Simulation summary

| compound | space group | case | method | remark | result |
|---|---|---|---|---|---|
| Mg<sub>2</sub>Pd<sub>3</sub>Zn | P4/mmm | - | AM05 | - | formation enthalpy -0.64 eV atom⁻¹ |
| La<sub>3</sub>SnO | Pm-3m | +1.6% (001) biaxial strain | SevenNet-0 (machine-learned potential) | - | strain energy per atom 3.435 meV/atom; ⟨σ<sub>∥</sub>⟩ (tension positive) 1.326 GPa |
| post-perovskite CaSnO<sub>3</sub> | - | - | r2SCAN | - | calculated min. direct gap 3.334 eV |
| Li<sub>2</sub>MgZnBi<sub>2</sub> | P-4m2 | - | HSE06 | without LO-TO splitting | maximum zone-center phonon frequency (no LO-TO splitting) 326 cm⁻¹ |